Calculated properties

Calculations on ScInGa2O6 [P-3m1, No. 164] ((1+1) SL) with LDA yield a crystallographic density Dx of 5.976 g/cm³, a mean nearest-neighbour distance of 1.962 Å, a lattice parameter a of 3.283 Å, a lattice parameter c of 11.77 Å, an average nearest-neighbor distance around In (CN = 6) of 2.169 Å and an average nearest-neighbor distance around Sc (CN = 6) of 2.123 Å.